Computed values

crystal	space group	system	theory	remark	result
Mn2CrGeS6	R3	+4.5% strain applied along the [0001] axis	GGA-PBEsol	-	magnetic moment per atom 0.61 μ_B/atom
TaRh	Pmma	-	r²SCAN	-	lattice parameter a 13.70 angstrom; lattice parameter b 2.848 angstrom; lattice parameter c 4.807 angstrom; density 15.08 g/cc; mean nearest-neighbour (NN) spacing 2.746 angstrom
CsKGe2H6	Pm	at the lattice parameters of RbKGe2H6	HSE	-	mean nearest-neighbour (NN) spacing 1.875 angstrom; mean distance between the cesium site and the 9 closest atoms 3.042 angstrom
Fe5Co2Ni	I4/mmm	under biaxial strain of -2% in the (001) plane	GGA-PBEsol	-	magnetic moment per atom 2.15 μ_B/atom
cubic perovskite SrNbO3	Pm-3m	-	GGA-PBEsol	-	ΔE_f -2.93 eV atom⁻¹
PdNi6Au2In3	P3m1	-	PET-OMat-S (machine-learned potential)	without LO-TO splitting	ω_max(Γ) 254 cm^-1
Co3GeSi	Cmcm	under biaxial strain of -2.4% in the (001) plane	GGA-PBEsol	-	maximum first-shell bond length around silicon 2.388 angstrom; perpendicular strain ε_⊥ along the (001) normal 2.103 %
YPd5Al4	P4/mmm	on the lattice of ScPd5Al4	PET-OMat-S (machine-learned potential)	-	modulus of rigidity (Hill average) 49.61 GPa; Young's modulus (Voigt–Reuss–Hill average) 134.1 GPa; c11 178.2 GPa; c12 136.2 GPa; c13 127.4 GPa; c33 226.7 GPa